Zn4PbSe2Te3 (R3m, no. 160)
functional: TASK
effective mass of electrons: 0.84 m₀